| compound | symmetry | system | method | result |
|---|---|---|---|---|
| Cs₂ZnF₅ (cesium zinc fluoride) | P4/mmm | -2% equibiaxial strain in (001) | MS-PBEl | ΔE vs. the undeformed cell 2.841 meV/atom; half-trace of the in-plane stress tensor (compression negative) -0.695 GPa |
| ordered SnS₁.₅Se₀.₅ | P1̄ | +0.8% equibiaxial strain in (100) | r2SCAN+D3(BJ)-ATM | ΔE vs. the undeformed cell 1.435 meV/atom; half-trace of the in-plane stress tensor (compression negative) 1.160 GPa |
| Ba2SrPbPt2O6 | Cm | -0.8% biaxial strain in the (010) plane | PBEsol | ΔE vs. the undeformed cell 1.339 meV/atom; half-trace of the in-plane stress tensor (compression negative) -1.691 GPa |
| LiO (lithium oxide) | P6̄2m | +1% strain applied along the [11̄00] axis | optB88-vdW | ΔE vs. the undeformed cell 0.397 meV/atom; uniaxial normal stress (compression negative) 1.516 GPa |